Simulation summary

- [NbO(C6H5O2)(OH)2(H2O)](aq), distorted octahedral, singlet, ligand bound by 1 phenolic O and 1 phenolic OH, protonated at coordinated phenolic O; ligand, in any protonation state: catecholate: B3LYP-D4/C-PCM with no outer waters bond length from Nb to the ligand's phenolic O 2.006 Å, bond length from Nb to the ligand's phenolic OH 2.474 Å, niobium–oxo bond distance 1.736 Å, Nb–O distance to the hydroxido ligand 1.951 Å, Nb–Ow bond distance 2.292 Å